DFT results

Q: What does r²SCAN give for CaAu2ZnAl (I-4m2, no. 119)?
A: The states at the Fermi level is 0.46 per eV per atom.

Task: estimate the r²SCAN result for SrNiS2 (P4/nmm, no. 129).
Answer: states at the Fermi level 0.10 per eV per atom

Q: What does r²SCAN give for Sr5AgGa2 (I4/mcm, no. 140)?
A: The states at the Fermi level is 0.67 per eV per atom.

Task: estimate the r²SCAN result for Ba2Ge3 (Cmcm).
Answer: states at the Fermi level 0.56 per eV per atom

Task: estimate the r²SCAN result for Mg5Pd2Zn (Pbam).
Answer: states at the Fermi level 0.30 per eV per atom

Q: What does r²SCAN give for SrPd2InSn (P21/m, no. 11)?
A: The states at the Fermi level is 0.55 per eV per atom.

Q: What does r²SCAN give for Mg5Ga4Al4 (I4/m, no. 87)?
A: The states at the Fermi level is 0.35 per eV per atom.

Q: What does r²SCAN give for CoRhSi (Cmcm, no. 63)?
A: The states at the Fermi level is 0.55 per eV per atom.